non-crystalline In-Zn oxide of metal composition In:Zn = 1:1, H atom (of a hydroxyl; nearest O at 0.974 and 1.84 Å; its O has Zn at 2.05 Å (which has 5 O), Zn at 2.05 Å (4 O)) at interstitial H (charge -1; as a hydroxyl; nearest metals Zn at 2.5 Å, Zn at 2.7 Å, In at 2.8 Å, In at 2.8 Å and In at 3.0 Å); HSE06 on r²SCAN geometries (remark: such values missed their lab check, which had only other elements; a learned potential made the glass; it may ionize in a larger cell; metals trap two of the electrons, and in HSE06 such forms are almost never as stable as charge +1); quadrupole coupling C_Q of ²H 0.263 MHz; field-gradient asymmetry η 0.04
non-crystalline In-Ga oxide of metal composition In:Ga = 1:5, H atom (neighbours Ga at 1.56 Å (which has 3 O); nearest O at 2.35 and 2.43 Å) at an O vacancy holding one H (charge -1; as H on metal; the missing O was bonded to 1 In and 2 Ga; nearest metals Ga at 1.7 Å, In at 1.8 Å, Ga at 2.2 Å, Ga at 3.2 Å and Ga at 3.3 Å); r2SCAN (remark: such values missed their lab check, which had only other elements; a learned potential made the glass; metals trap two of the electrons, and in HSE06 such forms are almost never as stable as charge +1); quadrupole coupling C_Q of ²H 0.071 MHz; field-gradient asymmetry η 0.12
amorphous In-Zn oxide (In:Zn = 1:5), H atom (neighbours Zn at 1.57 Å (which has 3 O), Zn at 1.70 Å (3 O); nearest O at 2.44 and 2.47 Å) at an O vacancy with one H 2.2 Å away (charge -1; as H on metal; the missing O was bonded to 4 Zn; the metals nearest to the vacant site are Zn at 1.6 Å, Zn at 1.6 Å, Zn at 1.9 Å, Zn at 2.3 Å and Zn at 3.4 Å); HSE06 on r²SCAN geometries (remark: such values missed their lab check, which had only other elements; a learned potential made the glass; it may ionize in a larger cell; metals trap two of the electrons, and in HSE06 such forms are almost never as stable as charge +1); quadrupole coupling C_Q of ²H 0.067 MHz; field-gradient asymmetry η 0.49
amorphous Ga-Zn oxide (Ga:Zn = 1:1), H atom (neighbours Ga at 1.59 Å (which has 4 O), Zn at 1.81 Å (3 O); nearest O at 2.74 and 2.75 Å; H at 2.20 Å) at an O vacancy holding two H (charge 0; as two H on metals; the missing O was bonded to 2 Ga and 1 Zn; nearest metals Ga at 1.8 Å, Ga at 2.1 Å, Zn at 2.1 Å, Ga at 3.5 Å and Zn at 3.7 Å); HSE06 on r²SCAN geometries (remark: such values missed their lab check, which had only other elements; a learned potential made the glass); quadrupole coupling C_Q of ²H 0.100 MHz; field-gradient asymmetry η 0.05
non-crystalline Ga-Zn oxide of metal composition Ga:Zn = 5:1, H atom (neighbours Ga at 1.70 Å (which has 3 O), Ga at 1.74 Å (3 O); nearest O at 2.65 and 2.74 Å) at an O vacancy holding one H (charge +1; as H on metal; the missing O was bonded to 2 Ga and 1 Zn; nearest metals Ga at 2.0 Å, Ga at 2.0 Å, Zn at 2.6 Å, Ga at 3.1 Å and Ga at 3.3 Å); r2SCAN (remark: such values missed their lab check, which had only other elements; a learned potential made the glass); quadrupole coupling C_Q of ²H 0.061 MHz; field-gradient asymmetry η 0.46
amorphous multicomponent oxide with In, Ga and Zn cations in a mole ratio of 1:1:2, H atom (neighbours Zn at 1.68 Å (which has 3 O), In at 1.91 Å (5 O); nearest O at 2.66 and 2.75 Å) at an O vacancy holding two H (charge 0; as two H on metals; the missing O was bonded to 2 In and 2 Zn; nearest metals Zn at 1.8 Å, In at 2.2 Å, In at 2.4 Å, Zn at 2.6 Å and Ga at 3.3 Å); LAK on r²SCAN geometries (remark: such values missed their lab check, which had only other elements; a learned potential made the glass); quadrupole coupling C_Q of ²H 0.055 MHz; field-gradient asymmetry η 0.50
non-crystalline Ga-Zn oxide of metal composition Ga:Zn = 2:1, H atom (of a hydroxyl; nearest O at 0.987 and 1.62 Å; its O has Ga at 1.85 Å (which has 4 O), Ga at 2.09 Å (5 O)) at interstitial H (charge +1; as a hydroxyl; nearest metals Ga at 2.3 Å, Ga at 2.4 Å, Ga at 2.6 Å, Zn at 2.6 Å and Zn at 3.0 Å); r2SCAN (remark: such values missed their lab check, which had only other elements; a learned potential made the glass); quadrupole coupling C_Q of ²H 0.219 MHz; field-gradient asymmetry η 0.14
amorphous-phase In2O3, H atom (neighbours In at 1.85 Å (which has 5 O); nearest O at 2.69 and 2.76 Å) at interstitial H (charge -1; as H on metal; nearest metals In at 1.9 Å, In at 2.8 Å, In at 2.8 Å, In at 3.1 Å and In at 3.5 Å); r2SCAN (remark: such values missed their lab check, which had only other elements; a learned potential made the glass; usually not the lowest form at this charge); quadrupole coupling C_Q of ²H 0.041 MHz; field-gradient asymmetry η 0.16
amorphous In-Ga oxide (In:Ga = 2:1), H atom (of a hydroxyl; nearest O at 0.967 and 2.19 Å; its O has In at 2.15 Å (which has 5 O), In at 2.30 Å (7 O), In at 2.56 Å (7 O)) at interstitial H (charge -1; as a hydroxyl; nearest metals In at 2.6 Å, In at 2.6 Å, Ga at 2.8 Å, Ga at 2.9 Å and In at 2.9 Å); r2SCAN (remark: such values missed their lab check, which had only other elements; a learned potential made the glass; it may ionize in a larger cell; metals trap two of the electrons, and in HSE06 such forms are almost never as stable as charge +1; includes a lasting rearrangement of the glass); quadrupole coupling C_Q of ²H 0.294 MHz; field-gradient asymmetry η 0.04
non-crystalline In-Zn oxide of metal composition In:Zn = 1:3, H atom (neighbours Zn at 1.63 Å (which has 3 O), Zn at 1.73 Å (4 O); nearest O at 2.56 and 2.58 Å) at two interstitial H from a split H2 (charge 0; as one H on metal and a hydroxyl; the metals nearest to either H are Zn at 1.6 Å, Zn at 1.7 Å, Zn at 2.5 Å, Zn at 2.5 Å and In at 2.7 Å); HSE06 on r²SCAN geometries (remark: such values missed their lab check, which had only other elements; a learned potential made the glass; includes a lasting rearrangement of the glass); quadrupole coupling C_Q of ²H 0.089 MHz; field-gradient asymmetry η 0.03
amorphous InGaZnO4 of low density (4.75 g/cm³), H atom (of a hydroxyl; nearest O at 0.967 and 2.42 Å; its O has Ga at 1.88 Å (which has 4 O), In at 2.14 Å (4 O)) at two interstitial H from a split H2 (charge 0; as one H on metal and a hydroxyl; the metals nearest to either H are Zn at 1.9 Å, In at 1.9 Å, Ga at 2.4 Å, In at 2.5 Å and Zn at 3.2 Å); LAK on r²SCAN geometries (remark: such values missed their lab check, which had only other elements; a learned potential made the glass); quadrupole coupling C_Q of ²H 0.297 MHz; field-gradient asymmetry η 0.10
amorphous multicomponent oxide with In, Ga and Zn cations in a mole ratio of 2:1:3, H atom (of a hydroxyl; nearest O at 1.010 and 1.61 Å; its O has Zn at 2.03 Å (which has 3 O), Zn at 2.10 Å (3 O), Zn at 2.10 Å (4 O)) at interstitial H (charge -1; as a hydroxyl; nearest metals Zn at 2.5 Å, Ga at 2.7 Å, Zn at 2.7 Å, In at 2.9 Å and In at 2.9 Å); r2SCAN (remark: such values missed their lab check, which had only other elements; a learned potential made the glass; it may ionize in a larger cell; metals trap two of the electrons, and in HSE06 such forms are almost never as stable as charge +1; includes a lasting rearrangement of the glass); quadrupole coupling C_Q of ²H 0.174 MHz; field-gradient asymmetry η 0.03
amorphous multicomponent oxide with In, Ga and Zn cations in a mole ratio of 10:1:1, H atom (neighbours Ga at 1.55 Å (which has 3 O); nearest O at 2.75 and 2.77 Å) at an O vacancy holding one H (charge -1; as H on metal; the missing O was bonded to 2 In and 1 Ga; nearest metals In at 1.6 Å, In at 2.1 Å, Ga at 2.4 Å, Zn at 3.6 Å and In at 3.9 Å); r2SCAN (remark: such values missed their lab check, which had only other elements; a learned potential made the glass; it may ionize in a larger cell; metals trap two of the electrons, and in HSE06 such forms are almost never as stable as charge +1); quadrupole coupling C_Q of ²H 0.077 MHz; field-gradient asymmetry η 0.01
non-crystalline In-Zn oxide of metal composition In:Zn = 2:1, H atom (neighbours In at 1.79 Å (which has 4 O), In at 2.20 Å (5 O); nearest O at 2.77 and 2.83 Å) at an O vacancy holding one H (charge +1; as H on metal; the missing O was bonded to 4 In; nearest metals In at 2.1 Å, In at 2.2 Å, In at 2.4 Å, In at 2.8 Å and Zn at 3.7 Å); r2SCAN (remark: such values missed their lab check, which had only other elements; a learned potential made the glass; the structure isn't a minimum in HSE06); quadrupole coupling C_Q of ²H 0.065 MHz; field-gradient asymmetry η 0.09
non-crystalline In-Zn oxide of metal composition In:Zn = 5:1, H atom (neighbours In at 1.79 Å (which has 4 O), In at 2.24 Å (4 O); nearest O at 2.54 and 2.77 Å) at an O vacancy holding one H (charge +1; as H on metal; the missing O was bonded to 4 In; nearest metals In at 2.0 Å, In at 2.4 Å, In at 2.4 Å, In at 2.9 Å and In at 3.4 Å); r2SCAN (remark: such values missed their lab check, which had only other elements; a learned potential made the glass); quadrupole coupling C_Q of ²H 0.063 MHz; field-gradient asymmetry η 0.02
amorphous multicomponent oxide with In, Ga and Zn cations in a mole ratio of 2:3:1, H atom (of a hydroxyl; nearest O at 0.981 and 1.83 Å; its O has Ga at 1.94 Å (which has 5 O), Zn at 2.04 Å (6 O)) at interstitial H (charge -1; as a hydroxyl; nearest metals Ga at 2.4 Å, Zn at 2.6 Å, In at 2.8 Å, Ga at 3.0 Å and Ga at 3.1 Å); HSE06 on r²SCAN geometries (remark: such values missed their lab check, which had only other elements; a learned potential made the glass; metals trap two of the electrons, and in HSE06 such forms are almost never as stable as charge +1; includes a lasting rearrangement of the glass); quadrupole coupling C_Q of ²H 0.242 MHz; field-gradient asymmetry η 0.05